First-principles data

Q: What does DFT (r2SCAN) give for Al2AsP (No. 122)?
A: The dNN(Al–P) is 2.38 angstrom and the dNN(Al–As) is 2.45 angstrom.